| Crystal | System | Functional | Remark | Result |
|---|---|---|---|---|
| a-HfO2 (6.7 OH/nm²) | MoO2Cl2 adsorbed on a full inhibitor layer of bis(dimethylamino)dimethylsilane (bound by SiMe2(NMe2)2 + H* → SiC4H12N* + C2H7N; 1.7 per nm²), surface cell area 1.19 nm² | r²SCAN+rVV10 | one patch of a glass that a learned potential made | shortest distance from the molecule's Mo to the surface's O 2.05 Å; shortest distance from the molecule's O to the surface's Hf 2.22 Å; vertical distance of the precursor's Mo above the undisturbed layer's highest heavy atom -3.1 Å; Bader net charge of the adsorbate -0.25 e |
| amorphous SiO2 with a methylated surface, used as a model of SiOCH, having 2.8 Si-CH3 and 1.4 OH per square nanometer | triisobutylaluminium adsorbed on a full inhibitor layer of (dimethylamino)trimethylsilane (bound by SiMe3(NMe2) + H* → SiC3H9* + C2H7N; 0.7 per nm²), surface cell area 1.45 nm² | ωB97M-V//r²SCAN+rVV10 | not checked against measurements; one patch of a glass that a learned potential made; the slab may have a lower form | molecular ΔE_ads (negative for binding) -0.97 eV |
| clean (100)-oriented TiN surface | reaction Ru(EtCp)(NC4H4) → C11H12NRu* + H* (by C-H scission, on the surface's metal atoms; Ru(EtCp)(NC4H4) = (ethylcyclopentadienyl)(pyrrolyl)ruthenium) at a full inhibitor layer of bis(dimethylamino)dimethylsilane (bound by SiMe2(NMe2)2 → SiC4H12N* + C2H6N*; 1.1 per nm²), less one molecule per cell,, cell footprint 1.78 nm², gas pressure set to 10 Pa | transition-state theory on optB88-vdW//r²SCAN+rVV10 | not checked against measurements; its electronic state is in doubt; with estimated vibrations | log10 of the rate constant of the reverse reaction in s⁻¹ at 250 °C -2.0 |
| bare (0001) face of ruthenium | reaction MeSO3H → O3SMe* + H* (by O-H scission; MeSO3H = methanesulfonic acid), surface cell area 1.01 nm² | rev-vdW-DF2//r²SCAN+rVV10 | r2SCAN+rVV10 missed its lab check on barriers | apparent activation energy relative to the separated reactants -0.78 eV |
| bare (110) face of tungsten | reaction HfCp(NMe2)3 → Hf(C5H5)(NMe2)2* + NMe2* (HfCp(NMe2)3 = (cyclopentadienyl)tris(dimethylamido)hafnium) at a full inhibitor layer of aniline (bound by aniline → C6H6N* + ½ H2; 2.7 per nm²), cell footprint 1.48 nm², gas pressure set to 10 Pa | transition-state theory on r²SCAN+rVV10 | not checked against measurements; a structure isn't fully relaxed; from a constrained structure, not a true saddle; with estimated vibrations | lg(A/s⁻¹) for the forward reaction of the adsorbed reactant, T = 250 °C 8.2; log10 of the rate constant from the adsorbed state in s⁻¹ at 250 °C -30.5 |
| bare (100) face of copper | MoCl5 adsorbed on a full inhibitor layer of aniline (bound by aniline → C6H6N* + ½ H2; 3.9 per nm²), less one molecule per cell,, cell footprint 1.01 nm², gas pressure set to 10 Pa | transition-state theory on optB88-vdW//r²SCAN+rVV10 | not checked against measurements; the inhibitors move aside, over an unknown barrier; with estimated vibrations | log10(equilibrium coverage) of the molecularly adsorbed species at 400 °C, as a fraction of sites and with reactions neglected 0.0 |